{"formula": "clean MgO(100) surface", "case": "F atom (bonded to 2 Mg of the surface) of reacted XeF2 (split into Xe (with no bond to the surface) and 2 × F (on Mg)), 0.71 nm⁻² coverage", "xc": "r2SCAN ΔSCF on r2SCAN+rVV10 geometries", "remark": "its lab check passed, but had no case like this; other products may be lower", "core-level F 1s binding energy (from the vacuum level of the adsorbate-free surface, calibrated to one measured line) [eV]": 687.71}
{"formula": "amorphous Si2N2O with 1.7 NH2, 3.4 OH and 3.4 NH per nm²", "case": "F atom (bonded to Hf; accepting an H bond from O; one of 2 alike) of intact adsorbed HfF4, coverage 0.85 per nm²", "xc": "r2SCAN ΔSCF on r2SCAN+rVV10 geometries", "remark": "its lab check passed, but had no case like this; one small patch, and a learned potential made the glass; the surface is metastable, as it has a lower form", "core-level F 1s binding energy (from the vacuum level of the adsorbate-free surface, calibrated to one measured line) [eV]": 689.85}
{"formula": "bare β-Si3N4(0001)", "case": "F atom (in C4F5; bonded to C; F-C 1.36 Å) of reacted octafluorocyclobutane (split into C4F5 (on N and Si) and 3 × F (on Si)), coverage 0.67 per nm²", "xc": "PBEsol ΔSCF on r2SCAN+rVV10 geometries", "remark": "its lab check passed, but had no case like this; the surface is metastable, as it has a lower form; other products may be lower", "core-level F 1s binding energy (from the vacuum level of the adsorbate-free surface, calibrated to one measured line) [eV]": 692.21}
{"formula": "HfO2/SiO2 on Si0.75Ge0.25(001) strained to Si", "case": "added F atom (bonded to 1 Si at 1.63 Å; 0.4 Å into the Si0.75Ge0.25 from the Si0.75Ge0.25/SiO2 interface at the channel's upper face) at an O vacancy with added 2 F (charge 0; 0.2 Å into the Si0.75Ge0.25 from the Si0.75Ge0.25/SiO2 interface at the channel's upper face) in a stack", "xc": "r2SCAN ΔSCF on HSE06 geometries", "remark": "atoms' shifts narrowly missed their lab check; one small model of the interface; the alloy is an ordered stand-in", "core-level F 1s binding energy (from the valence band maximum of Si0.75Ge0.25, calibrated to one measured line) [eV]": 685.71}
{"formula": "bare monoclinic HfO2(-111)", "case": "F atom (bonded to Si, and to Hf of the surface; F-Si 1.68 Å, F-surface Hf 2.32 Å) of intact adsorbed SiF4, coverage 0.76 per nm²", "xc": "PBEsol ΔSCF on r2SCAN+rVV10 geometries", "remark": "its lab check passed, but had no case like this; at best metastable, as a reacted form is lower", "core-level F 1s binding energy (from the vacuum level of the adsorbate-free surface, calibrated to one measured line) [eV]": 691.97}
{"formula": "Si0.5Ge0.5(100) surface with OH bound to the Si atom and H to the Ge atom of each dimer, on alternating sides of the row", "case": "F atom (bonded to Si of the surface; F-surface Si 1.61 Å; one of 2 alike) of reacted ClF3 (split into Cl (on Si) and 3 × F (on Si)), 0.82 nm⁻² coverage", "xc": "HSE06 ΔSCF on r2SCAN+rVV10 geometries", "remark": "one random arrangement of the alloy; other products may be lower", "core-level F 1s binding energy (from the vacuum level of the adsorbate-free surface, calibrated to one measured line) [eV]": 689.38}
{"formula": "Si(100)-(2×1), with one F on each dimer atom", "case": "surface F atom (bonded to Si, and to Ti of the adsorbate; 0.1 Å above the adsorbate-free surface's top heavy atom) beside intact adsorbed Ti(NMe2)4, coverage 0.85 per nm²", "xc": "HSE06 ΔSCF on r2SCAN+rVV10 geometries", "remark": "its lab check passed, but had no case like this; partly dissociated, with a bond stretched by over 18%; at best metastable, as a reacted form is lower", "core-level F 1s binding energy (from the vacuum level of the adsorbate-free surface, calibrated to one measured line) [eV]": 690.73}
{"formula": "pristine Co(0001)", "case": "F atom (in F5W; bonded to W, and to Co of the surface; F-W 1.95 Å, F-surface Co 2.14 Å; one of 2 alike) of the adsorbed product of the step WF6 → WF5* + F*, 1.19 nm⁻² coverage", "xc": "PBEsol ΔSCF on r2SCAN+rVV10 geometries", "remark": "its lab check passed, but had no case like this; the product may have lower forms", "core-level F 1s binding energy (from the Fermi level, calibrated to one measured line) [eV]": 684.43}